Simulation summary

ordered Mg0.5Cd0.5Te (space group #115) by DD-r²SCANH with spin-orbit coupling => theoretical bandgap 2.54 eV
wurtz-kesterite Li2ZnSnSe4 by r²SCAN+rVV10 => a-axis lattice thermal conductivity at 300 K (r2SCAN, phonon BTE) 5.28 W m⁻¹ K⁻¹, r2SCAN lattice thermal conductivity κL in the b direction at 300 K from the phonon Boltzmann equation 4.60 W m⁻¹ K⁻¹, phonon thermal conductivity along the c axis at 300 K from r2SCAN Boltzmann transport calculations 4.83 W m⁻¹ K⁻¹, cutoff MFP giving half of the total lattice thermal conductivity at 300 K by the BTE with the r2SCAN meta-GGA 92.5 nm, direction-averaged phonon thermal conductivity of the isotopically pure crystal at 300 K from the Boltzmann transport equation with r2SCAN 4.86 W m⁻¹ K⁻¹, relative weight of four-phonon processes in the scattering of heat-conducting phonons at 300 K (r2SCAN Boltzmann transport) 15.2 %
SrSn4O9 (space group #150), (10-10) face by DFT-r2SCAN => E_surf 0.79 J/m²
CdAlSbTe (space group #160) by Boltzmann equation in r²SCAN => fractional contribution of intermode tunnelling to κph at T = 300 K from the phonon Boltzmann equation in r2SCAN 1.00 %, κL,max/κL,min at 300 K (r2SCAN, BTE) 1.39, minimum principal component of κph(300 K) from the BTE at the r²SCAN level 7.01 W m⁻¹ K⁻¹, average relative linewidth ⟨Γ/ω⟩ at 300 K from the r2SCAN phonon Boltzmann equation 0.90 %, κl,avg at T = 300 K (r²SCAN) 8.8 W m⁻¹ K⁻¹
Mg2CdZn2Se5 (space group Imm2) by Boltzmann equation in r²SCAN => fractional contribution of intermode tunnelling to κph at T = 300 K from the phonon Boltzmann equation in r2SCAN 1.86 %, κL,max/κL,min at 300 K (r2SCAN, BTE) 1.60, minimum principal component of κph(300 K) from the BTE at the r²SCAN level 5.11 W m⁻¹ K⁻¹, average relative linewidth ⟨Γ/ω⟩ at 300 K from the r2SCAN phonon Boltzmann equation 1.08 %, average lattice thermal conductivity at 300 K from the Boltzmann transport equation with r2SCAN 6.73 W m⁻¹ K⁻¹, average lattice thermal conductivity at 300 K for a grain size of 20 nm (r2SCAN) 1.9 W m⁻¹ K⁻¹
SiS (space group #63) by B3LYP => magnetic moment per atom 0.00 μB/atom
chalcopyrite CdSnAs2 (space group I-42d) by DFT-r2SCAN => ρ_calc 5.57 g/cc, ΔE vs. competing phases -63 meV/atom, cohesive energy 2.72 eV/atom; vs expt.: density 5.72 g/cm³ (chalcopyrite)
ScInS3 (space group #70) by DFT-HSE06 => theoretical lowest direct bandgap 2.55 eV
Sb8Te9 (space group #166) by r²SCAN+D4 => shear modulus 19 GPa, elastic modulus 48 GPa
CaIn7 (space group #225) by DFT-r2SCAN => phonon-limited resistivity at 300 K along the most conductive direction (r2SCAN) 22.40 uOhm cm, ρ_max/ρ_min over crystal directions in r2SCAN 1.00, phonon-limited resistivity at 77 K from the Ziman formula (r2SCAN) 5.22 uOhm cm, phonon-limited temperature coefficient of resistivity α (r2SCAN, 300 K) 0.338 % per K, Drude momentum relaxation time at T = 300 K calculated with r²SCAN 3.8 fs, r2SCAN plasma frequency 7.62 eV
CuGaSeS (space group #24) by r²SCAN+rVV10 => maximum acousto-optic figure of merit M2 for longitudinal waves 38.10 10⁻¹⁵ s³/kg, largest Brillouin scattering figure of merit n⁷p²/ρv 329.1 10⁻⁹ m² s/kg, pressure dependence of the mean index of refraction d⟨n⟩/dP -10.89 10⁻³ per GPa, highest photoelastic stress coefficient 34 per TPa
wurtzite BeSe (space group P63mc) by DFT-r2SCAN => ΔEf -0.93 eV/atom
tetragonal Mg2CoH5 by r²SCAN+rVV10 => ρ_calc 2.96 g/cc, ΔE vs. competing phases -60 meV/atom, cohesive energy 2.85 eV/atom; vs expt.: density 2.882 g/cm³
Zr5CuSb3 (space group P63/mcm), (21-30) surface by DFT-r2SCAN => E_surf 1.43 J/m²
mcbirneyite (Cu3V2O8) by Boltzmann equation in r²SCAN+U (remark: without scattering by spins) => κ_lat anisotropy ratio (max/min) at 300 K from BTE calculations using r2SCAN with a Hubbard U correction 2.84, κ_lat along the lowest-conductivity axis (T = 300 K, BTE, r²SCAN+U) 1.45 W m⁻¹ K⁻¹, κl,avg (300 K, phonon BTE, r2SCAN+U) 2.82 W m⁻¹ K⁻¹
Ni7SbAs2 (space group P63cm), element: Sb by r²SCAN+rVV10, harmonic => r2SCAN-calculated lowest optical vibrational frequency at Γ (minus sign for imaginary modes) 33 1/cm, highest Γ-point phonon frequency without LO-TO splitting (r2SCAN) 310 1/cm, lowest cell-doubling phonon frequency (r2SCAN, negative if imaginary) 22 1/cm, largest-magnitude imaginary frequency in the r2SCAN phonon spectrum (shown as negative, 0 if none) 0 1/cm, phonon cutoff frequency from r2SCAN 311 1/cm, average phonon frequency ⟨ω⟩ calculated with r2SCAN 169 1/cm
W5N6 (space group P63/mcm), (11-21) surface by r²SCAN+rVV10 => E_surf 3.15 J/m²
SnSb3 (space group #166) by Eliashberg theory (on r²SCAN's linear response, with PBEsol's spin-orbit correction) => λ⟨ω²⟩ (r2SCAN, with any SOC correction) 52 meV², Allen–Dynes logarithmic average frequency 8.6 meV
hexagonal PdTe by DFT-r2SCAN => ratio of the second-largest to the largest principal plasma energy 0.76, solar absorptance αs (flat surface) 25 %, light transmittance τv of a layer of thickness 10 nm under daylight illumination 35 %, −Re(ε)/Im(ε) at a wavelength of 633 nm 1.12, reflectivity at 633 nm 75 %, difference in %R between polarizations (λ = 633 nm) 11 points
Ca2NiAl4Ge2 (space group I4/mmm), (001) surface, no spin by DFT-r2SCAN => E_surf 0.45 J/m²
BiScO4 (space group #13) by r²SCANh => cell volume per atom 12.5 Å3/atom
CaAcZn2 (space group Fm-3m) by DFT-r2SCAN => ratio of the second-largest to the largest principal plasma energy 1, solar absorptance αs (flat surface) 36 %, light transmittance τv of a layer of thickness 10 nm under daylight illumination 21 %, −Re(ε)/Im(ε) at a wavelength of 300 nm 0.361, reflectivity at 300 nm 45 %, difference in %R between polarizations (λ = 300 nm) 0 points
SrMg4Pd (space group #51), (102) face by DFT-r2SCAN => workfunction 3.09 eV
Be2GeSiP4 (space group #82) by r²SCAN+rVV10 => shear modulus 74 GPa, elastic modulus 176 GPa